Calculated properties

Compound & Space group & System & Functional & Remark & A$_{iso}$(¹⁸³W) [MHz] \\
\hline
ZnGaInO$_{4}$ & No. 10 & $\mathrm{Li_{Zn}}$-$\mathrm{W_{In}}$ associate, Ga and Zn ordered in rows, charge 0, spin 1, on the In site with 6 O at a mean 2.19 Å, about C1 symmetry, nucleus: W with 6 O at 1.98 to 2.13 Å, part of the defect and with the most spin & HSE06 & transition-metal guests' couplings missed their lab check; sensitive to the k-mesh; much of the isotropic part may be the PAW potential's error; the PAW potential made test molecules' isotropic parts too large; rough, as it's sensitive to the k-mesh; the orbital term is left out, and may be large; the isotropic part lacks core polarization; in a test radical the isotropic part was over 25% off the all-electron value & -106 \\
baddeleyite-type HfO$_{2}$ & - & $\mathrm{Sc_{Hf}}$-$\mathrm{W_{Hf}}$ associate, charge +2, spin 1/2, about C1 symmetry, nucleus: W with 7 O at 1.85 to 2.25 Å, part of the defect, 3.66 Å from the atom with the most spin & HSE06 & transition-metal guests' couplings missed their lab check; the PAW potential made test molecules' isotropic parts too large; the isotropic part lacks core polarization; in a test radical the isotropic part was over 25% off the all-electron value & -0.95 \\